Formula  Symmetry  observed  Theory  Computed energy band gap [eV]
Fe5Cr(PO4)6  C2/m  -  r²SCAN+U  1.6
Ba₂Ru₂O₇  No. 227  -  DFT (r2SCAN)  0.0
Rb6Au2Se  R-3m  -  hybrid DFT (HSE06)  0.0
CsCuO  No. 139  -  hybrid DFT (HSE06)  2.5
sylvite (KCl)  -  band gap = 8.7 eV  hybrid DFT (HSE06)  6.5
Ge₃As₂Se₆  No. 166  -  hybrid DFT (HSE06)  0.5
Rb₃ScF₆  No. 225  -  hybrid DFT (HSE06)  8.4
Pb₃O₄  No. 55  Pb3O4 (red lead, P42/mbc): band gap = 2.14 eV  GW (G0W0@r²SCAN)  2.2